HSE predicts that a Rb4NiO4(010) slab (C2/m) (12.7 Å film) (remark: doubtful: this k-mesh is coarse for a metal) has an E_vac − E_VBM of 4.37 eV. sX-LDA gives a CsBiSTe(11-20) slab (R3m) (13.0 Å film) a calculated Eg of 1.96 eV. PET-OMat-S (machine-learned potential) predicts that Cu3Al5 (C2/m) has a ΔHf of -0.12 eV atom⁻¹. GGA-PBEsol gives a Mg2Pd3Sn(10-10) slab (P-3m1) (11.7 Å film) a density of states N(E) averaged over approximately EF ± 0.2 eV of 0.377 states/eV per atom. r²SCAN gives neutral V_{Ta} (site 1 of 3) in HfTa5C6 (P4/mmm) (48-atom cell) a density of states N(E) averaged over approximately EF ± 0.4 eV of 0.265 states/eV per atom. PET-OMat-S (machine-learned potential) predicts that Ni2ZnAl2 (P4/mbm) has a bulk modulus B of 128 GPa. MACE-MPA-0 (machine-learned potential) gives Eu2Ir3Pt (R-3m) a ΔHf of -0.60 eV atom⁻¹. r²SCAN gives neutral V_{La} in MgLa2Si2 (P4/mbm) (30-atom cell, from the pure elements) a defect formation enthalpy ΔHf of 4.19 eV. r²SCAN predicts that a neutral Ga vacancy in LaRu2Ga2B (P4/mmm) (24-atom cell) has a density of states N(E) averaged over approximately EF ± 0.4 eV of 0.428 states/eV per atom. r²SCAN gives Hf2Zr2Nb3N7 (C2/m) a unit cell dimension a of 10.06 Å, a b of 4.483 Å, a c-axis lattice parameter of 7.153 Å, a density ρ of 9.534 g/cm³, a mean distance to the closest neighbouring atom of 2.195 Å and a cell angle beta (conventional cell) of 98.24 degrees. SevenNet-0 (machine-learned potential) predicts that Hf2PdCu2 (P4/mbm) has a ΔHf of -0.32 eV atom⁻¹. HISS gives the (110) surface of Pd3NiCu2 (P4/mmm) (8.3 Å film) (remark: doubtful: the cells may be in different spin or electronic states, so their differences needn't come from the stated change) a density of states N(E) averaged over approximately EF ± 0.2 eV of 0.152 states/eV per atom, a spin polarisation near the Fermi level of -30.88 % and a maximum site-projected spin moment of 1.628 μB. HSE predicts that a neutral V vacancy (site 1 of 4) in ZrTa3V8 (P3m1) (36-atom cell) has a density of states N(E) averaged over approximately EF ± 0.4 eV of 0.920 states/eV per atom. r²SCAN predicts that BaPdAg2Ga4 (R-3m) has a density of states N(E) averaged over approximately EF ± 0.2 eV of 0.396 states/eV per atom. GGA-PBEsol predicts that MnCoGa2 (I4/mmm) has a density of states N(E) averaged over approximately EF ± 0.4 eV of 0.679 states/eV per atom and a maximum site-projected spin moment of 2.607 μB. SCAN+rVV10 predicts that neutral B_{i} in Co7Al (Fm-3m) (32-atom cell) has a density of states N(E) averaged over approximately EF ± 0.4 eV of 0.655 states/eV per atom, a spin polarisation near the Fermi level of -45.42 % and a maximum site-projected spin moment of 1.677 μB. GGA-PBEsol gives the (100) surface of HfZr5C4 (C2/m) (20.8 Å film) a work function of 3.23 eV. SevenNet-l3i5 (machine-learned potential) gives neutral H_{i} in CsAgZrF6 (P312) (27-atom cell, from the pure elements) a defect formation enthalpy ΔHf of 1.53 eV. GGA-PBEsol predicts that Fe substituting for W in tetragonal WO3 (P4/ncc) (1 in 8) (remark: doubtful: the cell isn't fully relaxed) has a calculated HOMO-LUMO energy gap ΔEHL of 0.000 eV. r²SCAN gives neutral Mn_{Pd} (next to 4 Mn and 8 Pd) in MnPd6Al (P4/mmm) (32-atom cell) a mean outward displacement of first-shell atoms from the defect site of -0.002 Å and a maximum host-atom displacement of 0.091 Å. PET-OMat-S (machine-learned potential) predicts that Cd_{Sn} in La2Ga2Sn (P4/mbm) (1 in 6) has a substitutional energy of 0.69 eV. OFR2 predicts that NpP (Pm-3m) has a magnetization M of 1.90 μ_B/atom. r²SCAN predicts that neutral La_{Ca} (next to 12 Ca) in Ca3La2 (R-3m) (35-atom cell) has a mean outward displacement of first-shell atoms from the defect site of -0.009 Å and a maximum host-atom displacement of 0.013 Å. r²SCAN predicts that Sr_{La} (next to 2 S, 1 Sn and 3 Te) in La6Sn2Te3S (P-1) (1 in 18) has a density of states N(E) averaged over approximately EF ± 0.4 eV of 0.368 states/eV per atom.